Computed values

crystal	space group	method	remark	alloy formation enthalpy from the Pm3̄m parent compounds CrIr₃ and CrCo₃ [meV atom⁻¹]
orthorhombic Cr₂Co₃Ir₃	Fmmm	BLYP	doubtful: it includes the strain energy of another functional's geometry	-49.57